We ran r2SCAN on Mg<sub>2</sub>InC (Cmmm, orthorhombic) and found that its magnetic moment is 0.00 μB per atom.
When LiCuMg6O8 (Fm-3m) is calculated with HSE06, the magnetic moment is 0.00 μB per atom.
When Co<sub>8</sub>Ni<sub>6</sub>Pd<sub>3</sub>Cu<sub>11</sub> (P4/mmm, tetragonal) is calculated with r2SCAN (remark: the magnetic order is undecided), the magnetic moment is 0.66 μB per atom.
We ran r²SCAN+U on TiV<sub>2</sub>O<sub>4</sub> (Imma, orthorhombic) and found that its magnetic moment is 0.00 μB per atom.
When NaOsSiO<sub>5</sub> (C2/c, monoclinic) is calculated with r2SCAN, the magnetic moment is 0.00 μB per atom.
We ran r2SCAN on Cu<sub>5</sub>Si<sub>3</sub> (P2<sub>1</sub>/m, monoclinic) and found that its magnetic moment is 0.00 μB per atom.
We ran r²SCAN+U on CuNi<sub>2</sub>CrO<sub>6</sub> (P2<sub>1</sub>/m, monoclinic) and found that its magnetic moment is 0.05 μB per atom.
When Sr<sub>3</sub>Co<sub>2</sub>O<sub>5</sub>Br<sub>2</sub> (Ccce, orthorhombic) is calculated with r²SCAN+U+rVV10, the magnetic moment is 0.00 μB per atom.
When La<sub>3</sub>GaP<sub>4</sub> (P3m1, trigonal) is calculated with r²SCAN+rVV10, the magnetic moment is 0.01 μB per atom.
When In<sub>3</sub>NbS<sub>6</sub> (R-3m, rhombohedral) is calculated with r²SCAN+rVV10 (remark: the magnetic order is undecided), the magnetic moment is 0.11 μB per atom.
When Tm<sub>2</sub>GeTe<sub>4</sub> (Pnma, orthorhombic) is calculated with r²SCAN+rVV10 (remark: 4f moments left out), the magnetic moment is 0.00 μB per atom.
We ran HSE06 on MnAl<sub>2</sub>O<sub>5</sub> (C2/c, monoclinic) (remark: the magnetic order is undecided) and found that its magnetic moment is 0.00 μB per atom.
When LaCo<sub>2</sub>AlO<sub>5</sub> (P2<sub>1</sub>, monoclinic) is calculated with HSE06, the magnetic moment is 0.00 μB per atom.
We ran HSE06 on Ru<sub>2</sub>WO<sub>6</sub> (P4<sub>2</sub>/mnm, tetragonal) (remark: the magnetic order is undecided) and found that its magnetic moment is 0.00 μB per atom.
We ran r2SCAN on Fe<sub>3</sub>CoIr<sub>2</sub> (P-3m1, trigonal) and found that its magnetic moment is 2.25 μB per atom.
When GaSn<sub>2</sub>Sb (I-42m, tetragonal) is calculated with r²SCAN+rVV10, the magnetic moment is 0.00 μB per atom.
We ran r²SCAN+rVV10 on Cd3O2(TeO3) (P-1) and found that its magnetic moment is 0.00 μB per atom.
We ran r2SCAN on CoAlB<sub>3</sub>O<sub>7</sub>(OH) (Fmm2, orthorhombic) and found that its magnetic moment is 0.00 μB per atom.
We ran r²SCAN+rVV10 on CuMg<sub>3</sub>SbF<sub>5</sub> (Pmn2<sub>1</sub>, orthorhombic) and found that its magnetic moment is 0.00 μB per atom.
We ran r2SCAN on CoNi<sub>2</sub>Zn (Fm-3m, cubic) (remark: the magnetic order is undecided) and found that its magnetic moment is 0.65 μB per atom.
We ran r²SCAN+rVV10 on Sn(OH)Br (P3<sub>1</sub>, trigonal) and found that its magnetic moment is 0.00 μB per atom.
When AuHfTiO<sub>5</sub> (Cmm2, orthorhombic) is calculated with r²SCAN+U, the magnetic moment is 0.00 μB per atom.
When SrAg3GaSe4 (P1) is calculated with r2SCAN, the magnetic moment is 0.00 μB per atom.
When PbGeAs<sub>2</sub> (I-42d, tetragonal) is calculated with r²SCAN+rVV10, the magnetic moment is 0.00 μB per atom.